First-principles data

O vacancy with added H near the amorphous Al₂O₃/amorphous SiO₂ interface, 1.2 Å into the a-Al₂O₃ from interface 1 by HISS (remark: one site in one model; a metastable level in HSE06; the passivant doesn't stay bonded at the defect; includes a wider rearrangement of the stack; its depth differs with its charge; the same calculation in HSE06 missed its lab check) -> Fermi level above the amorphous Al₂O₃ VBM at which charge states +3 and +2 have equal formation energy 4.37 eV